At the PBEsol level, AsIn4N3 in P3m1, #156 (-3.6% uniaxial strain along [0001]) (remark: doubtful: the k-mesh, or the interpolation on it, may be too coarse; without LO-TO splitting) shows a highest zone-center phonon of 536 cm-1. At the HSE06 level, Mg2PbS3 (magnesium lead sulfide) in P-3m1, #164 (remark: doubtful: it includes the strain energy of another functional's geometry) shows a formation energy of -1.19 eV/atom. Experiment gives unstrained SiTi (Pnma) a band gap of 0 eV (metallic, no gap). At the HSE06 level, FeB-type SiTi (+0.8% biaxial strain in the (100) plane) shows a calculated band gap of 0.00 eV. At the HSE06 level, Rb2TlKH4 (rubidium thallium potassium hydride) in Cmmm, #65 (on the lattice of CsRb2KH4) (remark: without LO-TO splitting) shows a highest zone-center phonon of 715 cm-1. At the r2SCAN level, Ca2SF2 in P-3m1 shows a static dielectric constant of 8.7. At the PET-OMat-S+D3(BJ) (machine-learned potential) level, AlClS in P21/m, #11 (remark: without LO-TO splitting) shows a highest zone-center phonon of 586 cm-1. At the HSE12s level, intermetallic LiTaPtHg in F-43m, #216 (remark: without LO-TO splitting) shows a highest zone-center phonon of 396 cm-1. At the PBEsol level, Zr3WN4 (zirconium tungsten nitride) in Pmm2, #25 shows a volume of 11.2 Å³/atom.